DFT results

With r²SCAN+D3(BJ), we obtain for a neutral Ag vacancy (10-fold site) in Ag5F3Br2 (C2/m) (30-atom cell) a calculated largest gap near EF of 0.833 eV and a calculated gap between the highest occupied and lowest unoccupied levels of 0.000 eV.
With DFT-PBEsol, we obtain for the (100) surface of Si3Ge2Sn (I-4m2) (6.0 Å film, hydrogen-capped) an electron affinity (EA) of 3.52 eV.
Calculations on a 2D sheet of diindium pentatelluride(II) (number of layers: 1) with r²SCAN+D3(BJ) yield a valence band maximum below the vacuum level of 5.21 eV.
With MACE-MPA-0 (machine-learned potential), we obtain for Fe2N3Pt3Ti6V (C2/m, monoclinic) a formation energy from the elements of -1.04 eV per atom.